DFT results

## VTi2C3 (space group Immm, No. 71)
rMS-RPBEl results
average DOS within approximately ±0.2 eV of the Fermi level: 0.325 states/eV per atom

## Ni2LuB2C (space group I4/mmm, No. 139)
SCAN results
average DOS within approximately ±0.2 eV of the Fermi level: 0.496 states/eV per atom

## NiIrCaP2 (space group I-4m2, No. 119)
GGA-PBEsol results
average DOS within approximately ±0.2 eV of the Fermi level: 0.612 states/eV per atom
elastic stiffness c11: 227.5 GPa
elastic stiffness c12: 65.21 GPa
elastic stiffness c13: 105.9 GPa
elastic stiffness c33: 246.6 GPa
elastic stiffness c44: 78.91 GPa

## Au6Nb2Ta (space group R-3m, No. 166), at 8 GPa
optB88-vdW results
average DOS within approximately ±0.2 eV of the Fermi level: 0.300 states/eV per atom